{"compound": "cobalt disilicide (CoSi2)", "space_group": "Fm-3m", "system": "(111) cleavage through a layer of substitutional Cr on Co sites, C1 fluorite type, Cr density 2.05 nm⁻² (1/4 planar primitive cells), cell kept neutral, split between atomic planes 1.53 Å apart, Si as the outermost layer on each side, Cr ending up on the relaxed post-cleavage surface", "method": "DFT-r2SCAN", "work function φ (of the face with Cr) [eV]": 4.92}
{"compound": "copper (Cu)", "space_group": "Fm-3m", "system": "(100) cleavage through a layer of substitutional Ag on Cu sites, 3.92 Ag atoms/nm² (1 per 4 primitive surface cells), charge-neutral supercell, cleaved between atomic layers 1.79 Å apart, Ag on the relaxed cleavage surface", "method": "DFT-r2SCAN", "work function φ (of the face with Ag) [eV]": 4.50}
{"compound": "cobalt metal (Co)", "space_group": "Fm-3m", "system": "(7 -1 1)-oriented surface, unreconstructed (100) vicinal", "method": "DFT-PBEsol", "remark": "not checked against measurements", "work function φ [eV]": 4.66}
{"compound": "indium(III) arsenide (InAs)", "space_group": "F-43m", "system": "(111)-oriented surface, stepped slab, thickness 21.2 Å, in-plane cell 8.64 Å × 8.64 Å, cell angle 60°", "method": "DFT-r2SCAN", "remark": "may depend on the slab's thickness", "work function φ (the lower of its 2 distinct values) [eV]": 4.41, "work function φ (the higher of its 2 distinct values) [eV]": 4.72}
{"compound": "moly disilicide (MoSi2)", "system": "(3 3 -2)-oriented surface, C11b-type, unreconstructed (110) vicinal, second most stable edge termination (PBEsol, chemical potentials at midpoint), lowest-coordinated atom Si (CN = 5), stoichiometric step", "method": "RPBE on rescaled PBEsol geometries", "remark": "not checked against measurements", "work function φ [eV]": 4.21}
{"compound": "rhenium (Re)", "space_group": "P63/mmc", "system": "(11-20)-oriented surface, slab thickness 16.5 Å, relaxed 1×1 surface cell, interlayer spacing at the cut 1.38 Å", "method": "DFT-r2SCAN", "remark": "in r2SCAN the structure is unstable, or nearly so, even before it's strained", "work function φ [eV]": 4.53, "measured": "Re (hcp, P63/mmc): work function = 5 eV (photoelectric)"}
{"compound": "two-monolayer pseudomorphic W film on Ru(0001)", "method": "DFT-PBEsol", "remark": "the added element's arrangement is assumed", "work function φ [eV]": 5.44}
{"compound": "(0001)-oriented AlCTi2 surface", "space_group": "P63/mmc", "system": "MAX-phase structure, 27.4 Å slab, relaxed in the 1×1 cell, cut between atomic planes 2.28 Å apart, with Ti outermost on one side and Al on the other", "method": "DFT-r2SCAN", "remark": "r2SCAN probably overstates the clean faces' magnetism", "work function φ (on the side cut with Ti outermost) [eV]": 3.83, "work function φ (on the side cut with Al outermost) [eV]": 4.27}
{"compound": "palladium monosilicide (PdSi)", "space_group": "Pnma", "system": "(100)-oriented surface, MnP-type structure, axes b < a < c, 16.7 Å slab, a corrugated cut whose sides interlock by 0.03 Å, with Pd outermost on both sides, reconstructed in a cell of 6.13 × 6.91 Å", "method": "DFT-r2SCAN", "work function φ [eV]": 4.93}
{"compound": "trinickel silicide (Ni3Si)", "space_group": "Pm-3m", "system": "(111)-oriented surface, L1₂ structure, 16.0-Å-thick slab relaxed in the 1×1 cell, cleavage between layers separated by 2.00 Å, mixed Ni/Si outer layers on both sides", "method": "DFT-r2SCAN", "remark": "r2SCAN probably overstates the clean faces' magnetism", "work function φ [eV]": 5.04}
{"compound": "metallic rhodium (Rh)", "space_group": "Fm-3m", "system": "(111) cleavage through a layer of substitutional Cu on Rh sites, 4.0 Cu atoms/nm² (1 per 4 primitive surface cells), charge-neutral supercell, cleaved between atomic layers 2.19 Å apart, Cu on the relaxed cleavage surface", "method": "DFT-r2SCAN", "remark": "r2SCAN probably overstates the clean faces' magnetism", "work function φ (of the face with Cu) [eV]": 5.01}
{"compound": "TiN", "space_group": "Fm-3m", "system": "cleavage through a sheet of C on N sites in the (100) plane, 2.79 C per nm² or 1 per 4 primitive cells of the plane, neutral cell, cut between atomic planes 2.12 Å apart, with Ti and N outermost on both sides, with C on the relaxed surface after cleaving", "method": "DFT-r2SCAN", "work function φ (of the face with C) [eV]": 3.01}